[r²SCAN] Ru2Si (Cm): ε2 at 3 eV excluding the intraband (Drude) term = 21, ε2 at 5 eV excluding the intraband (Drude) term = 11
[r²SCAN] rhombohedral MgRh3Si7 (R-3c, no. 167): ε2 at 0.5 eV excluding the intraband (Drude) term = 31, ε2 at 0.75 eV excluding the intraband (Drude) term = 9.0, ε2 at 1 eV excluding the intraband (Drude) term = 11, ε2 at 1.25 eV excluding the intraband (Drude) term = 16, ε2 at 1.5 eV excluding the intraband (Drude) term = 23, ε2 at 2 eV excluding the intraband (Drude) term = 19
[r²SCAN+rVV10] Sn3As (Pmm2): ε2 at 0.5 eV excluding the intraband (Drude) term = 39, ε2 at 0.75 eV excluding the intraband (Drude) term = 60, ε2 at 1 eV excluding the intraband (Drude) term = 81, ε2 at 1.25 eV excluding the intraband (Drude) term = 67, ε2 at 1.5 eV excluding the intraband (Drude) term = 47, ε2 at 2 eV excluding the intraband (Drude) term = 26
[r²SCAN] orthorhombic Pd3SbSr (Imma, no. 74): ε2 at 3 eV excluding the intraband (Drude) term = 10, ε2 at 5 eV excluding the intraband (Drude) term = 4.4
[r²SCAN] monoclinic CS3Zr3 (P2_1/m, no. 11): ε2 at 3 eV excluding the intraband (Drude) term = 8.6, ε2 at 5 eV excluding the intraband (Drude) term = 7.6
[r²SCAN] orthorhombic As2Hf7Sb2 (Imm2, no. 44): ε2 at 3 eV excluding the intraband (Drude) term = 14, ε2 at 5 eV excluding the intraband (Drude) term = 9.3
[r²SCAN] monoclinic AgAl4Zn3 (C2/m, no. 12): ε2 at 0.5 eV excluding the intraband (Drude) term = 169, ε2 at 0.75 eV excluding the intraband (Drude) term = 96, ε2 at 1 eV excluding the intraband (Drude) term = 75, ε2 at 1.25 eV excluding the intraband (Drude) term = 64, ε2 at 1.5 eV excluding the intraband (Drude) term = 47, ε2 at 2 eV excluding the intraband (Drude) term = 28
[r²SCAN] La2Pt4Sn3Bi (P-4m2): ε2 at 0.5 eV excluding the intraband (Drude) term = 70, ε2 at 0.75 eV excluding the intraband (Drude) term = 38, ε2 at 1 eV excluding the intraband (Drude) term = 28, ε2 at 1.25 eV excluding the intraband (Drude) term = 21, ε2 at 1.5 eV excluding the intraband (Drude) term = 22, ε2 at 2 eV excluding the intraband (Drude) term = 13
[r²SCAN] cubic IrOsSc2 (Fm-3m, no. 225): ε2 at 3 eV excluding the intraband (Drude) term = 13, ε2 at 5 eV excluding the intraband (Drude) term = 16
[r²SCAN] hexagonal CoGa3Ge2La3 (P-62m, no. 189): ε2 at 3 eV excluding the intraband (Drude) term = 18, ε2 at 5 eV excluding the intraband (Drude) term = 6.8
[r²SCAN] hexagonal ordered ZnIn0.5Ga4.5 (P6/mmm, no. 191): ε2 at 0.5 eV excluding the intraband (Drude) term = 225, ε2 at 0.75 eV excluding the intraband (Drude) term = 131, ε2 at 1 eV excluding the intraband (Drude) term = 98, ε2 at 1.25 eV excluding the intraband (Drude) term = 63, ε2 at 1.5 eV excluding the intraband (Drude) term = 40, ε2 at 2 eV excluding the intraband (Drude) term = 26
[r²SCAN] monoclinic Au4Mg2Zn3 (C2/m, no. 12): ε2 at 3 eV excluding the intraband (Drude) term = 6.5, ε2 at 5 eV excluding the intraband (Drude) term = 3.6
[r²SCAN] orthorhombic HfIn2Pd3 (Cmmm, no. 65): ε2 at 0.5 eV excluding the intraband (Drude) term = 81, ε2 at 0.75 eV excluding the intraband (Drude) term = 40, ε2 at 1 eV excluding the intraband (Drude) term = 31, ε2 at 1.25 eV excluding the intraband (Drude) term = 27, ε2 at 1.5 eV excluding the intraband (Drude) term = 21, ε2 at 2 eV excluding the intraband (Drude) term = 18
[r²SCAN+rVV10] tetragonal BiPd3Sb4Sr2 (P-4m2, no. 115): ε2 at 0.5 eV excluding the intraband (Drude) term = 53, ε2 at 0.75 eV excluding the intraband (Drude) term = 29, ε2 at 1 eV excluding the intraband (Drude) term = 21, ε2 at 1.25 eV excluding the intraband (Drude) term = 19, ε2 at 1.5 eV excluding the intraband (Drude) term = 16, ε2 at 2 eV excluding the intraband (Drude) term = 17
[r²SCAN] hexagonal In3IrRh2Y3 (P-62m, no. 189): ε2 at 0.5 eV excluding the intraband (Drude) term = 84, ε2 at 0.75 eV excluding the intraband (Drude) term = 68, ε2 at 1 eV excluding the intraband (Drude) term = 36, ε2 at 1.25 eV excluding the intraband (Drude) term = 29, ε2 at 1.5 eV excluding the intraband (Drude) term = 19, ε2 at 2 eV excluding the intraband (Drude) term = 13
[r²SCAN] orthorhombic LaPdZn2 (Cmcm, no. 63): ε2 at 0.5 eV excluding the intraband (Drude) term = 64, ε2 at 0.75 eV excluding the intraband (Drude) term = 43, ε2 at 1 eV excluding the intraband (Drude) term = 28, ε2 at 1.25 eV excluding the intraband (Drude) term = 26, ε2 at 1.5 eV excluding the intraband (Drude) term = 22, ε2 at 2 eV excluding the intraband (Drude) term = 23